First-principles data

TiCrCo2Sb2 in R3m by GGA-PBEsol -> magnetization M 0.3 Bohr magnetons per atom
VNF in Cmmm by GGA-PBEsol (remark: not the ground state) -> magnetization M 0.3 Bohr magnetons per atom
Sr₂RuNbO₆ in I4/m, -1.5% biaxial strain in the (001) plane by HSE -> magnetization M 0.1 Bohr magnetons per atom
ReVS₄ in P3̄m1 by GGA-PBE -> magnetization M 0.1 Bohr magnetons per atom
cobalt(II) orthosilicate (Co₂SiO₄) in Fd3̄m, +0.5% biaxial strain in the (001) plane by GGA-PBE -> magnetization M 0.9 Bohr magnetons per atom
Mn₃IrAl₃Sn in P6̄m2, -1.6% biaxial strain in the (0001) plane by GGA-PBE -> magnetization M 0.7 Bohr magnetons per atom
Co₄PtGe in P6̄m2 by DFT-LDA -> magnetization M 0.9 Bohr magnetons per atom
VSnS4 in Cmmm, at 2 GPa by GGA-PBEsol -> magnetization M 0.2 Bohr magnetons per atom